Simulation summary

Q: What does DFT (r2SCAN) give for Mg8Pt2Ga (C2/m)?
A: The unscreened intraband plasma energy is 5.09 eV, the unscreened plasma energy (minimum over polarisation directions) is 4.33 eV, the first (lowest) plasmon energy is 12.73 eV, the localised surface plasmon Q factor (−ε1/ε2) for 633 nm light is 0.92, the fraction of incident sunlight absorbed by an opaque specimen is 26 % and the visible light transmittance of a 10 nm film is 23 %.

Q: What does DFT (r2SCAN) give for Al2SnO(BO3)2 (R32)?
A: The average Al Bader charge is 2.58 e, the average Sn Bader charge is 1.56 e, the average B Bader charge is 2.43 e and the average O Bader charge is -1.65 e.

Task: estimate the DFT (r2SCAN) result for NbO2F (niobium dioxyfluoride) (Imma).
Answer: effective hole mass parallel to a 4.5 m₀, hole eff. mass (b direction) 10 m₀ and effective hole mass along the crystallographic c axis 11 m₀

Task: estimate the DFT (r2SCAN) result for TlPbO(AsO4) (C2/c).
Answer: closest As–O contact distance 1.69 angstrom, closest Tl–O contact distance 2.04 angstrom and closest Pb–O contact distance 2.32 angstrom

Q: What does DFT (r2SCAN) give for Heusler Cu2ZrAl?
A: The intensity reflection coefficient at 450 nm is 36 %, the intensity reflection coefficient at 550 nm is 44 %, the intensity reflection coefficient at 633 nm is 52 % and the intensity reflection coefficient at 650 nm is 52 %.

Q: What does DFT (r2SCAN) give for FeIr (Cm)?
A: The bulk modulus K is 236 GPa.

Task: estimate the DFT (r2SCAN) result for Ti6Ir2N (C2/m).
Answer: cell volume per atom 14.9 Å3/atom

Q: What does r2SCAN+rVV10 shifted to the HSE06 gap give for Tb6RhBr10 (P-1)?
A: The static refractive index n(0) is 2.80, the electronic part of the relative permittivity (εel) is 7.86, the 589 nm refractive index is 2.02, the long-wavelength birefringence is 0.354, the birefringence (λ = 589 nm) is 0.542 and the direct absorption edge (α = 1 μm⁻¹) is 0.53 eV.

Task: estimate the DFT (r2SCAN) result for Ag2In2GeS6 (Cc).
Answer: Ge 4s-band center vs. VBM (occupied states) -10.19 eV, Ge 4p orbital occupancy per atom 2.2, S 3p orbital occupancy per atom 4.7 and S 3p-band center vs. VBM (occupied states) -2.65 eV

Q: What does DFT (r2SCAN) give for HfTa2Nb3 (P4/mmm)?
A: The absorption cross section per particle volume (C_abs/V) for a small sphere immersed in water, 400 to 700 nm is 18 μm²/μm³ and the absorption cross section per particle volume (C_abs/V) for a small sphere immersed in water, 700 to 1350 nm is 3.6 μm²/μm³.

Task: estimate the DFT (r2SCAN) result for Sr3Mg4 (I4/mmm).
Answer: interband imaginary permittivity ε″ at 3 eV 3.2 and interband imaginary permittivity ε″ at 5 eV 1.7

Task: estimate the DFT (r2SCAN) result for ScGa3Al2 (Cmmm).
Answer: Drude plasma frequency 5.51 eV, root-mean-square Fermi velocity 8.15 ×10⁵ m/s, bulk resistivity × electron mean free path 14.3 ×10⁻¹⁶ Ω m², minimum plasma frequency 5.06 eV, largest principal value of ωp 6.04 eV and resistivity × MFP along the best axis 12.7 ×10⁻¹⁶ Ω m²

Task: estimate the r2SCAN+rVV10 result for Li3Ba2USe6 (C2/m).
Answer: calculated band gap 1.46 eV

Q: What does r2SCAN+U give for orthorhombic La4310 (Cmce)?
A: The ⟨ε2^inter⟩ (800–2500 nm) is 4.7.

Q: What does DFT (r2SCAN) give for Y3AsP2 (P-3m1)?
A: The absorption cross section per particle volume (C_abs/V) for a small sphere immersed in water, 400 to 700 nm is 12 μm²/μm³ and the absorption cross section per particle volume (C_abs/V) for a small sphere immersed in water, 700 to 1350 nm is 4.1 μm²/μm³.

Q: What does r2SCAN+rVV10 give for C11H19NO (P21)?
A: The DOS effective mass md* of the conduction band is 6.4 m₀, the electron effective density of states (Nc) at 300 K is 4.1e+20 per cm³, the energy separation to the next conduction band is 0.00 eV, the effective mass of holes is 3.9 m₀, the hole density-of-states effective mass is 5.1 m₀ and the NV (300 K) is 2.9e+20 per cm³.